Calculations on the Mössbauer signal from 189Os nuclei in TaOsSb in F-43m, #216 with DFT-r2SCAN yield an Os isomer shift relative to a ¹⁸⁹Ir source of -0.29 mm/s and an Os quadrupole coupling constant of 0.00 mm/s.